First-principles data

formula, space group, functional, modulus of elasticity in shear [GPa], Young's modulus of elasticity [GPa]
Cu6As, P63/m, r²SCAN, 40, 110
UB6O12, Pc, r²SCAN, 22, 56
Hf2 In1 Li1 S6, I4_1/amd, r²SCAN+rVV10, 26, 67
infinite-layer BaFeO2, -, r²SCAN, 60, 152
C9 Gd1 Hf16 N36 P1, P3, r²SCAN, 34, 95
ZnSc3Ga3O10, P2/m, r²SCAN, 79, 209
Gd1 N4 P1 Si1, I-4, r²SCAN, 81, 205
HgF2·H2O, Pnma, r²SCAN+rVV10, 14, 37
Al5 Cu2 Ni2 Pt1, R-3m, r²SCAN, 61, 163
Nb2PSe2, R-3m, r²SCAN, 23, 58
Al1 C1 Li1, F-43m, r²SCAN, 146, 323
Ba2Rh2Cu4P5, I4/mmm, r²SCAN, 44, 112
hexagonal Laves phase WBe2, -, PBEsol, 178, 424
Nd2 Ni2 Sn1, Immm, PBEsol, 26, 70
BiIn2O3F3, P2/c, r²SCAN+rVV10, 38, 100
In2 Rb1 Se6 Y3, P-1, r²SCAN+rVV10, 20, 47
Nb1 O5 P1, P4/n, r²SCAN, 59, 134
Er1 Ni1 Sc1, Pnma, r²SCAN, 22, 59
B16 O2 Rb1 Sc7 Ta2, R-3m, r²SCAN+rVV10, 172, 401
Cs2 Se4 Ti1 Zn1, Fddd, r²SCAN+rVV10, 6, 16
Cs2 Cu1 Ga1 Li2 Se4, C222, r²SCAN, 16, 40
Ni1 O14 Re2 Te1 Zn2, P-31c, r²SCAN+rVV10, 37, 93
Au13 Cu2 Ni1, I4/mmm, r²SCAN, 25, 71
B2 HfOs, -, r²SCAN, 131, 331
O4 Si1 Sn1, I4_1/amd, r²SCAN, 98, 256
Al4 Ba1 Rh1, Pmma, r²SCAN, 40, 97
TiVAl2, I4/mmm, PBEsol, 64, 167
Hf4Zr5, P63/mmc, PBEsol, 44, 115
BiCdO2Cl, P4mm, r²SCAN+D4, 13, 37
SrLa7Zr6N14, R-3, r²SCAN, 104, 260
Cs3 Ge4 Pt6 Sn2, Fmmm, r²SCAN, 18, 46
Hf1 O4 Sn1, P2/m, r²SCAN, 103, 267